Simulation summary

Task: estimate the PBEsol+D4 result for BrCl (Cmcm, orthorhombic) (+1% biaxial (100) strain at constant perpendicular cell length) (remark: doubtful: it relaxed to a cell whose proportions differ from the given one's by over 8%).
Answer: calculated E$_{gap}$ 1.71 eV

Task: estimate the DFT-LDA result for B$_{4}$N$_{2}$PAs (R3m, rhombohedral) (+2.4% [11$\bar{2}$0] uniaxial strain, lateral dimensions fixed) (remark: doubtful: the gap is so narrow that the bands may be crossed or inverted).
Answer: calculated E$_{gap}$ 0.08 eV

Q: What does HSE give for PtMg (P4/mmm, tetragonal)?
A: The calculated E$_{gap}$ is 0.00 eV.

Q: What does HSE06@PBE give for K2PdO2 (Immm)?
A: The calculated E$_{gap}$ is 3.26 eV.

Task: estimate the SCAN+rVV10 result for CaMg2SeS2 (Immm).
Answer: calculated E$_{gap}$ 3.37 eV

Q: What does r²SCAN give for VPdS2 (P-6m2)?
A: The calculated E$_{gap}$ is 0.00 eV.

Task: estimate the r²SCAN result for Cd$_{3}$BeS$_{2}$Se$_{2}$ (R3m, rhombohedral) (in the BeZn$_{3}$S$_{2}$Se$_{2}$ lattice).
Answer: calculated E$_{gap}$ 1.95 eV

Q: What does HSE give for RaNa$_{4}$P$_{2}$ (R$\bar{3}$m, rhombohedral) ([1$\bar{1}$00] axis strained uniaxially by -2%)?
A: The calculated E$_{gap}$ is 1.33 eV.

Task: estimate the DD-r2SCANH result for HF (Cmc2$_{1}$, orthorhombic) (P = 1 GPa).
Answer: calculated E$_{gap}$ 15.27 eV

Task: estimate the GGA-PBEsol result for Hg$_{2}$Cd$_{2}$STe$_{3}$ (Pmm2, orthorhombic).
Answer: calculated E$_{gap}$ 0.00 eV

Q: What does HSE give for ScNi4Ag (F-43m, cubic) (on the lattice of NdNi4Ag)?
A: The calculated E$_{gap}$ is 0.00 eV.

Task: estimate the DFT-LDA result for TiClI3 (P63mc) (at 6 GPa).
Answer: calculated E$_{gap}$ 0.91 eV